First-principles data

According to hybrid DFT (HSE06), the (10-10) facet of MgZn2F6 (space group P-31m, trigonal) (d_slab = 4.4 Å) has a mean NN distance of 1.893 Å, a film thickness (nucleus to nucleus) of 3.050 Å and a shortest interatomic distance d_min of 1.869 Å.